Simulation summary

According to r²SCAN+rVV10, 5-atom In nucleus on a Ta(110) substrate (most stable isomer lying flat on the surface) has a shortest In-In distance in the cluster of 2.93 Å, a nearest-neighbor distance to a surface Ta atom of 2.91 Å, a net atomic charge summed over the cluster, Bader method of -0.84 e, a Hirshfeld net spin population N↑ − N↓ of the cluster of 0.0 Bohr magnetons and an adhesion energy relative to the free cluster frozen in its supported geometry (positive = bound) of 10.27 eV.